DFT results

1. a 3-atom Ti cluster on Si(111), with one H on each top Si atom, lowest form found, including any reaction with the surface: r²SCAN+rVV10 (remark: this method missed its lab check; it reacts with the surface, and a lower structure may well be missing) energy per atom to break the cluster up completely into isolated adatoms on the surface 1.06 eV
2. SiO$_2$ (amorphous, surface OH: 4.1 nm⁻²), band of the skeletal bend at N bonded to two C and Si (mixed with the skeletal bend at Si bonded to two C, N and O; one mode per cell) at the reacting site after the step O-H* + SiMe3(NEt2) → O-SiMe2(NEt2)* + CH4, 1.5 nm² cell: r²SCAN+rVV10 (remark: not checked against measurements; one small patch, and a learned potential made the glass; the product may have lower forms) surface-normal component of the infrared intensity per cell 8.7 km/mol
3. amorphous gallium-zinc oxide (2:1 Ga:Zn), O atom (bonded to 2 Ga and 1 Zn; 3.14 Å from the defect) at an O vacancy holding one H (charge -1; as H on metal; the missing O was bonded to 2 Ga and 1 Zn; nearest metals Ga at 1.7 Å, Zn at 2.0 Å, Ga at 2.5 Å, Zn at 3.0 Å and Ga at 3.1 Å): HSE06 on r²SCAN geometries (remark: such values missed their lab check; a learned potential made the glass; metals trap two of the electrons) ¹⁷O quadrupolar coupling constant C_Q 5.64 MHz
4. beta-Ga2O3 in C2/m, Si on O's site, threefold (two tetrahedral Ga neighbors) O site, neutral, Si relaxed off the site, 1e20 defects/cm³, averaged over directions: r²SCAN + T-matrix and Boltzmann transport (remark: this method missed its lab check) 200 K lattice thermal conductivity 22.1 W/m-K, 400 K lattice thermal conductivity 11.1 W/m-K, 600 K lattice thermal conductivity 7.61 W/m-K
5. a-InGaZnO (In:Ga:Zn = 3:1:1), H atom (neighbours In at 1.83 Å (which has 5 O), In at 2.29 Å (5 O); nearest O at 2.57 and 2.58 Å) at interstitial H (charge -1; as H on metal; nearest metals In at 1.8 Å, In at 2.3 Å, In at 2.7 Å, In at 3.0 Å and Ga at 3.2 Å): LAK on r²SCAN geometries (remark: such values missed their lab check, which had only other elements; a learned potential made the glass; usually not the lowest form at this charge) ²H C_Q 0.044 MHz, quadrupolar asymmetry parameter η$_Q$ 0.34
6. organosilicate glass (SiCOH) with CH2 as a quarter of its bridges (modelled as Si32C16O48H32), reaction Si-O + CH3OH → Si-OCH3 + H-O of one molecule with one Si-O bond, at one 1.63 Å bond picked for a low transition state, with the attacked Si bonded to 4 O, and the leaving O to 2 Si at an angle of 134° to the bond: transition-state theory on r²SCAN+rVV10 (remark: not checked against measurements; the glass is a bond-switching model; may be several orders of magnitude too high; no tunnelling or back reaction) log₁₀ k (k in s⁻¹, from the reactant complex, 25 °C) -10.0, log10 per-bond rate (s⁻¹, equilibrated with 1 bar of gas, 25 °C) -10.1
7. first intermediate of Sn–O bond scission in Sn(OH)F$_2$-OSn(OH)$_3$ (SnO$_2$ cluster model) by aqueous HF$_2$⁻, 3 further explicit waters, etchant at 1 mol/L, a path on which the metal first binds the new group; at this point: with the bond whole and a new group other than water on the metal: B3LYP-D4/C-PCM Sn(central)–O(leaving) bond length 2.131 angstrom
8. hafnon (HfSiO$_4$), Ti-Al pair (Ti$_\text{Hf}$–Al$_\text{Si}$), charge +2, spin 3/2, about C1 symmetry, nucleus: O with 1 Al at 1.81 Å and 2 Hf at 2.20 to 2.37 Å, with the most spin: PBEsol on HSE06 geometries isotropic ¹⁷O HFCC -6.19 MHz, ¹⁷O anisotropic HFCC A$_{aniso}$ (A∥ = A$_{iso}$ + 2A_aniso) -24.7 MHz, ¹⁷O quadrupole coupling constant -7.32 MHz, N↑ − N↓ in the atom's Voronoi cell 0.517 electrons